{"compound": "Ge2S3Te", "space_group": "Pm", "method": "r2SCAN+D3(BJ)", "density of states N(E) averaged over approximately EF ± 0.2 eV [states/eV per atom]": 0.237}
{"compound": "yttrium scandium aluminum nitride (Y2Sc2AlN5)", "space_group": "R3m, no. 160", "system": "uniaxially strained by +2% along [1-100], zero transverse strain", "method": "DFT-HSE06", "calculated lowest direct bandgap [eV]": 2.030, "strain-induced change in total energy [meV atom⁻¹]": 5.319, "uniaxial tensile stress (negative in compression) [GPa]": 6.992}